With EAM (force field), we obtain for FeNi [P4_2/mmc] (started as Pmmm) an energy per atom referenced to the P42/mmc structure of 0.00 meV/atom.